crystal  space group  case  theory  remark  result  expt.
Mg2La3In4  C2/m  (001) surface, film thickness 17.2 Å  HSE06  -  electronic DOS in a window of about ±0.2 eV centered on the Fermi energy 0.517 states/eV per atom  -
ordered Sn0.5Ge0.4375Si0.0625  P1  Al dopant on a Ge site (AlGe) (site 6 of 7), sublattice concentration 1/14  GGA-PBEsol  -  substitution energy E_sub -0.16 eV  -
Mg5Ag4Zn  P4/mmm  -  BEEF-vdW  doubtful  electronic DOS in a window of about ±0.4 eV centered on the Fermi energy 0.274 states/eV per atom  -
Nb3Ru4Al  P4/mmm  neutral Al-on-Nb antisite (AlNb) (14-fold site), 32-atom supercell  HISS  -  electronic DOS in a window of about ±0.4 eV centered on the Fermi energy 0.441 states/eV per atom  -
Cu4In3GaO8  P2/m  N dopant on an O site (NO) (site 3 of 4), sublattice concentration 1/16  GGA-PBEsol  -  substitution energy E_sub 3.79 eV  -
BeZn4Se3Te2  Imm2  (100) surface, film thickness 8.1 Å  HSE06  -  average nearest-neighbor distance ⟨dNN⟩ 2.411 Å; height difference between the highest and lowest nuclei in the film 6.859 Å; shortest nearest-neighbor distance 2.162 Å  -
VGe2O6  C2/c  (001) surface, film thickness 7.8 Å  HSE12s  -  magnetization M 0.11 μ_B/atom  -
ZnIn2Se4  P3m1  sheet, 1 layer  r²SCAN+D3(BJ)  -  cleavage energy Ecl 0.52 J/m²  -
MgY3Pd2CuAl2  Amm2  -  LDA  -  electronic DOS in a window of about ±0.2 eV centered on the Fermi energy 0.639 states/eV per atom  -
ZnGeO3 ilmenite  -  Sn dopant on a Zn site (SnZn), sublattice concentration 1/8  HSE06  -  a-axis length 5.000 Å; unit-cell parameter c 14.31 Å; ⟨d⟩ from the doped site to its 3 NNs 2.198 Å; volume change per atom 4.505 %  -
AuGa2  Fm-3m  -  LDA  doubtful: it includes the strain energy of another functional's geometry  ΔEf -0.25 eV/atom  -
1T-PdSe2  -  -  r²SCAN+D3(BJ)  -  a-axis length 3.748 Å; unit-cell parameter c 4.863 Å; theoretical density 7.419 g/cm3; average nearest-neighbor distance ⟨dNN⟩ 2.521 Å; mean separation ⟨d⟩ between selenium and its 3 closest neighbors 2.521 Å  PdSe2 (distorted pyrite-type orthorhombic, Pbca): density 6.77 g/cm³
Ca2ZrO4  Pbam  P dopant on an O site (PO) (5-fold site), sublattice concentration 1/16  HSE06  -  computed largest energy gap near the Fermi level 1.771 eV; computed energy gap between occupied and unoccupied states 1.469 eV; total spin moment ms of the cell 1 Bohr magnetons; max. atomic spin moment ms 0.518 Bohr magnetons  -
WPt2Si3  Pmc2_1  -  r²SCAN  -  average volume per atom 14.8 Å3/atom  -
ZrPdSn  Pnma  -  rev-vdW-DF2  doubtful: it includes the strain energy of another functional's geometry  ΔEf -0.56 eV/atom  -
KNaLi2S2  P4mm  Ba dopant on a K site (BaK), sublattice concentration 1/4  AM05  -  computed largest energy gap near the Fermi level 2.399 eV; computed energy gap between occupied and unoccupied states 0.000 eV  -
Sc2Pt2Ga  Immm  -  mBEEF  -  electronic DOS in a window of about ±0.2 eV centered on the Fermi energy 0.548 states/eV per atom  -
Sr3Cr2O8  C2  (100) surface, film thickness 8.6 Å  HSE06  -  electron affinity (EA) 3.43 eV  -
Sr3Pd2Sn3  C2/m  (010) surface, film thickness 4.7 Å  GGA-PBEsol  -  computed energy gap 0.00 eV  -
GdAlO3 perovskite  Pnma  -  HSE12s  -  max. atomic spin moment ms 6.955 Bohr magnetons  ordered moment 6.1 μB (for Gd, below 0.83 of the Néel temperature, neutron diffraction)
NiAuSn6  R-3  (10-10) surface, film thickness 5.5 Å  HSE06  -  computed energy gap 0.00 eV  -
Sb2SeTe2  -  two-dimensional crystal  LDA  -  electron affinity (EA) 4.86 eV  -
Mg2AgInSe4  Cm  Pb dopant on an Ag site (PbAg), sublattice concentration 1/4  PET-MAD-S 1.6+D3(BJ) (machine-learned potential)  -  substitution energy E_sub 0.45 eV  -
Mg3Zr4  P63/m  (0001) surface, 7.5 Å film  r²SCAN  -  work function 3.99 eV  -